| crystal | symmetry | system | functional | remark | spin-summed Fermi surface area [Å⁻²] | average carrier speed at the Fermi level [×10⁵ m/s] | Fermi-level DOS per atom [states/(eV atom)] |
|---|---|---|---|---|---|---|---|
| Y2Rh3Ge | R-3m, #166 | - | RPBE | not checked against measurements | 22.2 | 4.80 | 0.596 |
| titanium tin carbide MAX phase | - | - | DFT-PBEsol | not checked against measurements | 23.2 | 5.47 | 0.431 |
| Rh2Si | Pnma, #62 | - | TASK | not checked against measurements | 22.2 | 2.92 | 0.778 |
| Heusler LiAg2In | Fm-3m, #225 | - | DFT-HSE06 | not checked against measurements | 32.2 | 14.7 | 0.246 |
| Li2AuGa | F-43m, #216 | - | RPBE | not checked against measurements | 32.3 | 10.4 | 0.313 |
| ScNi2Si2 | I4/mmm, #139 | - | LAK | not checked against measurements | 33.5 | 4.68 | 0.714 |
| Zr2Al | I4/mcm, #140 | - | DFT-HSE06 | not checked against measurements | 21.9 | 4.45 | 0.724 |
| ruthenium metal | - | - | RPBE | not checked against measurements | 65.0 | 7.01 | 0.847 |
| Cd3In | Pm-3m, #221 | - | r2SCAN + spin-orbit coupling | not checked against measurements; the lattice has imaginary phonons at 295 K in one or more functionals | 35.3 | 15.7 | 0.325 |
| TiRh3 | Pm-3m, #221 | - | RPBE | not checked against measurements | 42.9 | 4.99 | 0.957 |
| Li2PtIn | F-43m, #216 | - | TASK | not checked against measurements | 31.8 | 10.7 | 0.315 |
| LiRhIn2 | Fm-3m | - | DFT-PBEsol | not checked against measurements | 32.6 | 9.43 | 0.365 |
| FeB-type HfSi | Pnma | - | DFT-HSE06 | not checked against measurements | 9.23 | 6.51 | 0.154 |
| A15 Mo3Al | Pm-3n | - | DFT-HSE06 | not checked against measurements | 21.5 | 5.96 | 0.374 |
| V3B2 | P4/mbm, #127 | - | DFT-HSE06 | not checked against measurements; this method has a lower state, which isn't used | 20.0 | 5.88 | 0.223 |
| Ni5Al3 | Cmmm, #65 | cell chosen so that a < b | TASK | not checked against measurements | 24.3 | 4.50 | 0.450 |